DFT results

monoclinic InGaZnO4 [P2/m, no. 10], native oxygen interstitial, with its cations ordered, net spin 0 μB at charge +2 and 1 μB at charge +1 / DFT-HSE06 (remark: from an extrapolated curve; such values missed their lab check) / energy released on relaxing charge state +2 from the equilibrium geometry of charge state +1 to its own 2.04 eV / energy released on relaxing charge state +1 from the equilibrium geometry of charge state +2 to its own 4.36 eV
m-HfO2, pair made of a hydrogen interstitial defect and a hydrogen interstitial defect, net spin 1 μB at charge +1 and 0 μB at charge 0, in a metastable form at charge +1 / HISS (remark: one charge is never the lowest (negative U); such values missed their lab check) / energy released on relaxing charge state +1 from the equilibrium geometry of charge state 0 to its own 2.31 eV / energy released on relaxing charge state 0 from the equilibrium geometry of charge state +1 to its own 4.83 eV
α-GaN, gallium-on-nitrogen antisite, net spin 2 μB at charge 0 and 1 μB at charge -1 / HISS (remark: such values missed their lab check) / energy released on relaxing charge state 0 from the equilibrium geometry of charge state -1 to its own 0.59 eV / electron–phonon coupling strength (Huang–Rhys factor) in charge state 0, from the geometry of charge state -1 14 / effective vibrational quantum ħΩ at charge 0 along the generalized coordinate Q between charge states 0 and -1 35 meV / energy released on relaxing charge state -1 from the equilibrium geometry of charge state 0 to its own 0.59 eV / electron–phonon coupling strength (Huang–Rhys factor) in charge state -1, from the geometry of charge state 0 14 / effective vibrational quantum ħΩ at charge -1 along the generalized coordinate Q between charge states 0 and -1 35 meV
beta-Si3N4, palladium atom occupying a silicon lattice site, net spin 1 μB at charge -3 and 0 μB at charge -4 / DFT-HSE06 (remark: an unsure charge correction; such values missed their lab check) / energy released on relaxing charge state -3 from the equilibrium geometry of charge state -4 to its own 1.13 eV / electron–phonon coupling strength (Huang–Rhys factor) in charge state -3, from the geometry of charge state -4 38 / effective vibrational quantum ħΩ at charge -3 along the generalized coordinate Q between charge states -3 and -4 25 meV / energy released on relaxing charge state -4 from the equilibrium geometry of charge state -3 to its own 1.09 eV / electron–phonon coupling strength (Huang–Rhys factor) in charge state -4, from the geometry of charge state -3 36 / effective vibrational quantum ħΩ at charge -4 along the generalized coordinate Q between charge states -3 and -4 26 meV
zincblende Si0.5Ge0.5, hydrogen interstitial defect, an ordered alloy, net spin 1 μB at charge 0 and 0 μB at charge -1 / DFT-HSE06 (remark: one charge is never the lowest (negative U); such values missed their lab check) / energy released on relaxing charge state 0 from the equilibrium geometry of charge state -1 to its own 0.11 eV / electron–phonon coupling strength (Huang–Rhys factor) in charge state 0, from the geometry of charge state -1 6.0 / effective vibrational quantum ħΩ at charge 0 along the generalized coordinate Q between charge states 0 and -1 17 meV / energy released on relaxing charge state -1 from the equilibrium geometry of charge state 0 to its own 0.13 eV / electron–phonon coupling strength (Huang–Rhys factor) in charge state -1, from the geometry of charge state 0 6.8 / effective vibrational quantum ħΩ at charge -1 along the generalized coordinate Q between charge states 0 and -1 19 meV
c-Si, nitrogen interstitial defect, net spin 1 μB at charge 0 and 0 μB at charge -1, in a metastable form at charge 0 / HISS (remark: such values missed their lab check) / energy released on relaxing charge state 0 from the equilibrium geometry of charge state -1 to its own 0.17 eV / electron–phonon coupling strength (Huang–Rhys factor) in charge state 0, from the geometry of charge state -1 6.4 / effective vibrational quantum ħΩ at charge 0 along the generalized coordinate Q between charge states 0 and -1 26 meV / energy released on relaxing charge state -1 from the equilibrium geometry of charge state 0 to its own 0.17 eV / electron–phonon coupling strength (Huang–Rhys factor) in charge state -1, from the geometry of charge state 0 8.0 / effective vibrational quantum ħΩ at charge -1 along the generalized coordinate Q between charge states 0 and -1 21 meV
α-quartz SiO2, aluminum atom occupying a silicon lattice site, net spin 1 μB at charge 0 and 0 μB at charge -1 / DFT-HSE06 (remark: such values missed their lab check) / energy released on relaxing charge state 0 from the equilibrium geometry of charge state -1 to its own 0.75 eV / electron–phonon coupling strength (Huang–Rhys factor) in charge state 0, from the geometry of charge state -1 15 / effective vibrational quantum ħΩ at charge 0 along the generalized coordinate Q between charge states 0 and -1 33 meV / energy released on relaxing charge state -1 from the equilibrium geometry of charge state 0 to its own 1.32 eV / electron–phonon coupling strength (Huang–Rhys factor) in charge state -1, from the geometry of charge state 0 24 / effective vibrational quantum ħΩ at charge -1 along the generalized coordinate Q between charge states 0 and -1 46 meV
alpha-Al2O3, phosphorus atom occupying an oxygen lattice site, net spin 1 μB at charge +2 and 0 μB at charge +1, in a metastable form at charge +1 / DD-r2SCAN (remark: one charge is never the lowest (negative U); such values missed their lab check) / energy released on relaxing charge state +2 from the equilibrium geometry of charge state +1 to its own 1.50 eV / electron–phonon coupling strength (Huang–Rhys factor) in charge state +2, from the geometry of charge state +1 28 / effective vibrational quantum ħΩ at charge +2 along the generalized coordinate Q between charge states +2 and +1 44 meV / energy released on relaxing charge state +1 from the equilibrium geometry of charge state +2 to its own 1.65 eV / electron–phonon coupling strength (Huang–Rhys factor) in charge state +1, from the geometry of charge state +2 32 / effective vibrational quantum ħΩ at charge +1 along the generalized coordinate Q between charge states +2 and +1 44 meV